Relaxed structures from a DFT study of tricarbonyl(2,3-dimethylbutadiene)ruthenium adsorbed on bare β-Mo2N(001)

They can include metastable forms and reference structures, such as a clean host or a free molecule. Learned potentials proposed many of the starting structures, and made any amorphous part.

A slab (C9H10Mo64N32O3Ru), relaxed in r2SCAN+rVV10 with the first 48 atoms held:
119
Lattice="12.0144 0 0 0 12.0144 0 0 0 27" pbc="T T F"
Mo 3.004 0 5
Mo 9.011 0 5
Mo 0 3.004 5
Mo 6.007 3.004 5
Mo 3.004 6.007 5
Mo 9.011 6.007 5
Mo 0 9.011 5
Mo 6.007 9.011 5
N 4.505 1.502 5.111
N 10.513 1.502 5.111
N 1.502 4.505 5.111
N 7.509 4.505 5.111
N 4.505 7.509 5.111
N 10.513 7.509 5.111
N 1.502 10.513 5.111
N 7.509 10.513 5.111
Mo 0 0 5.221
Mo 6.007 0 5.221
Mo 3.004 3.004 5.221
Mo 9.011 3.004 5.221
Mo 0 6.007 5.221
Mo 6.007 6.007 5.221
Mo 3.004 9.011 5.221
Mo 9.011 9.011 5.221
Mo 1.502 1.502 6.975
Mo 7.509 1.502 6.975
Mo 4.505 4.505 6.975
Mo 10.513 4.505 6.975
Mo 1.502 7.509 6.975
Mo 7.509 7.509 6.975
Mo 4.505 10.513 6.975
Mo 10.513 10.513 6.975
N 3.004 0 7.085
N 9.011 0 7.085
N 0 3.004 7.085
N 6.007 3.004 7.085
N 3.004 6.007 7.085
N 9.011 6.007 7.085
N 0 9.011 7.085
N 6.007 9.011 7.085
Mo 4.505 1.502 7.196
Mo 10.513 1.502 7.196
Mo 1.502 4.505 7.196
Mo 7.509 4.505 7.196
Mo 4.505 7.509 7.196
Mo 10.513 7.509 7.196
Mo 1.502 10.513 7.196
Mo 7.509 10.513 7.196
N 7.526 7.482 9.034
N 1.492 1.526 9.059
N 7.527 1.497 9.061
N 4.509 4.526 9.061
N 10.505 4.505 9.079
Mo 6.031 6.01 9.125
N 1.51 7.527 9.082
Mo 9.021 8.962 9.15
N 4.514 10.519 9.127
N 10.516 10.498 9.059
Mo 6.054 11.992 9.127
Mo 0.007 0.013 9.165
Mo 8.992 2.978 9.216
Mo 2.959 3.076 9.162
Mo 6.111 3.105 9.226
Mo 12.012 6.009 9.167
Mo 3.005 9.054 9.244
Mo 2.919 11.92 9.23
Mo 9.088 0.054 9.265
Mo 11.989 2.99 9.303
Mo 3 6.013 9.292
Mo 9.033 6.029 9.3
Mo 6.021 9.002 9.27
Mo 12.006 8.997 9.299
Mo 4.472 1.512 10.87
Mo 10.471 1.494 10.994
Mo 1.497 4.514 10.96
Mo 7.404 4.457 11.032
Mo 4.531 7.544 10.963
Mo 10.554 7.475 10.965
Mo 7.489 10.393 10.993
Mo 10.5 10.54 11.033
Mo 1.549 10.593 11.025
Mo 1.55 1.368 11.08
Mo 7.418 1.632 11.114
Mo 4.515 4.358 11.075
Mo 10.494 4.531 11.06
Mo 1.475 7.471 11.063
Mo 7.495 7.684 11.075
N 6.005 6.044 11.194
Mo 4.429 10.479 11.228
N 6.104 11.907 11.248
N 11.943 0.003 11.317
N 2.902 3.023 11.311
N 9.156 8.978 11.297
N 9.042 3.033 11.394
N 12.008 5.978 11.397
N 2.911 8.952 11.395
C 3.544 0.143 12.316
C 5.907 2.411 12.385
O 5.814 3.72 12.649
O 2.269 0.129 12.685
C 6.897 9.258 12.85
H 5.035 7.344 12.963
H 7.183 8.17 13.053
Ru 5.217 0.736 13.265
C 5.497 9.48 13.32
H 7.662 9.763 13.459
C 4.756 8.19 13.634
H 3.674 8.278 13.682
C 5.282 10.513 14.325
H 7.298 11.329 14.371
C 4.435 1.63 14.636
H 5.101 7.776 14.594
H 3.127 10.327 14.557
C 6.274 11.444 14.708
C 4.03 10.426 15.162
O 3.906 2.223 15.477
H 6.169 11.898 15.686
H 4.087 9.55 15.817
H 3.916 11.307 15.79

A slab (C9H10Mo64N32O3Ru), relaxed in r2SCAN+rVV10 with the first 48 atoms held:
119
Lattice="12.0144 0 0 0 12.0144 0 0 0 27" pbc="T T F"
Mo 3.004 0 5
Mo 9.011 0 5
Mo 0 3.004 5
Mo 6.007 3.004 5
Mo 3.004 6.007 5
Mo 9.011 6.007 5
Mo 0 9.011 5
Mo 6.007 9.011 5
N 4.505 1.502 5.111
N 10.513 1.502 5.111
N 1.502 4.505 5.111
N 7.509 4.505 5.111
N 4.505 7.509 5.111
N 10.513 7.509 5.111
N 1.502 10.513 5.111
N 7.509 10.513 5.111
Mo 0 0 5.221
Mo 6.007 0 5.221
Mo 3.004 3.004 5.221
Mo 9.011 3.004 5.221
Mo 0 6.007 5.221
Mo 6.007 6.007 5.221
Mo 3.004 9.011 5.221
Mo 9.011 9.011 5.221
Mo 1.502 1.502 6.975
Mo 7.509 1.502 6.975
Mo 4.505 4.505 6.975
Mo 10.513 4.505 6.975
Mo 1.502 7.509 6.975
Mo 7.509 7.509 6.975
Mo 4.505 10.513 6.975
Mo 10.513 10.513 6.975
N 3.004 0 7.085
N 9.011 0 7.085
N 0 3.004 7.085
N 6.007 3.004 7.085
N 3.004 6.007 7.085
N 9.011 6.007 7.085
N 0 9.011 7.085
N 6.007 9.011 7.085
Mo 4.505 1.502 7.196
Mo 10.513 1.502 7.196
Mo 1.502 4.505 7.196
Mo 7.509 4.505 7.196
Mo 4.505 7.509 7.196
Mo 10.513 7.509 7.196
Mo 1.502 10.513 7.196
Mo 7.509 10.513 7.196
N 1.514 7.513 9.047
N 4.513 10.5 9.042
N 1.504 1.493 9.053
N 7.489 1.502 9.077
N 4.489 4.506 9.083
N 10.506 4.521 9.085
N 7.508 7.524 9.082
Mo 3.039 8.998 9.101
N 10.522 10.508 9.066
Mo 0.059 11.951 9.126
Mo 3.062 0.058 9.249
Mo 2.982 2.998 9.213
Mo 8.953 3.048 9.189
Mo 0.096 3.104 9.232
Mo 0.013 6.007 9.182
Mo 6.011 6.002 9.167
Mo 9.025 9.032 9.219
Mo 8.906 11.916 9.238
Mo 5.995 11.978 9.168
Mo 5.992 2.995 9.304
Mo 3.011 6.024 9.303
Mo 9.019 6.024 9.305
Mo 11.957 8.94 9.273
Mo 5.99 9 9.306
Mo 10.525 1.492 10.902
Mo 4.478 1.502 10.976
Mo 1.415 4.452 11.037
Mo 7.51 4.505 10.973
Mo 1.435 7.549 11.041
Mo 4.542 7.462 10.954
Mo 10.512 7.529 10.989
Mo 7.553 10.613 11.043
Mo 7.633 1.48 11.097
Mo 1.431 1.648 11.095
Mo 10.584 4.424 11.106
Mo 4.518 4.539 11.064
Mo 7.484 7.512 11.063
Mo 1.588 10.465 11.103
Mo 4.367 10.595 11.068
Mo 10.371 10.581 11.111
N 3.083 8.876 11.188
N 0.089 11.931 11.24
N 5.967 0.025 11.272
N 12 6.048 11.321
N 3.051 3.049 11.393
N 8.986 3.068 11.353
N 6.034 5.995 11.395
N 8.974 8.968 11.404
C 9.601 0.105 12.38
C 11.959 2.405 12.402
O 8.32 0.205 12.7
O 11.837 3.683 12.719
C 2.82 11.03 12.956
H 2.818 0.065 13.238
H 3.797 10.555 13.225
Ru 11.356 0.657 13.256
C 1.655 10.233 13.352
H 1.159 8.085 13.513
H 2.901 8.46 13.466
C 1.936 8.806 13.828
H 11.128 9.3 13.844
C 0.59 10.847 14.219
C 10.494 1.427 14.669
C 11.5 9.911 14.67
H 1.704 0.57 14.844
C 0.788 0.001 14.942
H 1.961 8.745 14.922
H 10.659 10.461 15.088
H 11.875 9.232 15.444
O 9.927 1.936 15.536
H 0.235 0.163 15.857
